First-principles data

- Y6Ir2O (P2_1/c): r2SCAN hydrostatic bulk modulus 75.3 GPa
- TeSO5 (P-1): r²SCAN+rVV10 hydrostatic bulk modulus 42.0 GPa
- Sr2La2MgTi3O12 (P1): r2SCAN hydrostatic bulk modulus 157 GPa
- CeFe4Sb12 (Im-3): r2SCAN hydrostatic bulk modulus 82.8 GPa
- MgIn2Te4 (I-4): r²SCAN+rVV10 hydrostatic bulk modulus 27.6 GPa
- Sc4ZrAg (P4/mmm): r2SCAN hydrostatic bulk modulus 68.3 GPa
- Cu2MoO4 (Fddd): r2SCAN hydrostatic bulk modulus 56.3 GPa
- Bi4V2O11 (P-1): r2SCAN hydrostatic bulk modulus 53.4 GPa
- SrLa2Co (R-3m): r2SCAN hydrostatic bulk modulus 20.7 GPa
- LaTaAsO (P4/nmm): r2SCAN hydrostatic bulk modulus 99.3 GPa
- KAs4O6Br (P6/mmm): r²SCAN+rVV10 hydrostatic bulk modulus 35.4 GPa
- TiNb6Mo (Cmmm): r2SCAN hydrostatic bulk modulus 172 GPa
- Ag3ClF2 (Pmmn): r2SCAN hydrostatic bulk modulus 55.8 GPa
- Sc5Sn3P (P6_3/mcm): r2SCAN hydrostatic bulk modulus 71.6 GPa
- V3MoGa2C2 (P3m1): r2SCAN hydrostatic bulk modulus 190 GPa
- MgPt2RhO6 (Cmmm): r2SCAN hydrostatic bulk modulus 210 GPa